DFT results

VOs (Pm-3m), (111) surface, ending in half a plane of Os over V by r²SCAN => γ$_{surf}$ 3.2 J/m²
HfZrO4 (Pc), Al on Zr's site next to Sc on Hf's site, an ordered alloy by HSE06 (remark: the host may rearrange around Al_Zr–Sc_Hf(0); Al_Zr–Sc_Hf can rearrange into a lower defect) => metastable ε(+/0) − E$_{v}$ 0.38 eV, metastable E$_{c}$ − ε(+/0) 5.20 eV, metastable ε(0/−) − E$_{v}$ 1.71 eV, metastable E$_{c}$ − ε(0/−) 3.87 eV
Zr$_{5}$Sn$_{3}$Si(0001) surface (P6$_{3}$/mcm), top layer Zr$_{3}$Sn$_{3}$, then Zr$_{2}$Si by r²SCAN => E$_{vac}$ − E$_{F}$ 4.1 eV
LiMg4Os2H13 (P63/mmc), (0001) surface, ending in MgH3 over Os, from the bulk band edges by r²SCAN => ionization potential (IP) 5.4 eV
HgGa$_{4}$As$_{4}$Se (R3m), $\mathrm{v_{Ga}}$, Wyck. 3a, frac. coords. 0 0 0.19 by r2SCAN+rVV10 with HSE06 band edges => ε(2−/3−) − E$_{v}$ 0.55 eV, E$_{c}$ − ε(2−/3−) 0.43 eV
2H-tungsten diselenide, $\mathrm{v_{W}}$–$\mathrm{Ta_{W}}$ pair by r²SCAN => ε(0/−) − E$_{v}$ 0.19 eV, ε(−/2−) − E$_{v}$ 0.68 eV
SbAsO$_{4}$ (P2$_{1}$/m), $\mathrm{Si_{As}}$, under the most favorable growth conditions for the defect by r2SCAN+rVV10 with HSE06 band edges (remark: further charges may be stable) => ΔE$_{f}$(q = 0) with the Fermi energy at the VBM 1.74 eV, ΔE$_{f}$(q = -1) with the Fermi energy at the VBM 2.63 eV
Zn$_{4}$P$_{6}$ON$_{12}$ (I-43m), $\mathrm{O_{N}}$ by r2SCAN with HSE06 band edges => zero-phonon energy for hole capture at a centre of charge 0 3.70 eV, structural relaxation energy after a defect of charge 0 captures a hole 1.09 eV, mean energy of the phonons coupled to hole capture by a centre of charge 0 54 meV, lower bound on the Huang–Rhys factor S for hole capture in charge state 0 20.0, ΔE$_{b}$ (classical, nonradiative hole capture, q = 0) 1.56 eV, luminescence peak if a centre of charge 0 captures a hole radiatively 2.61 eV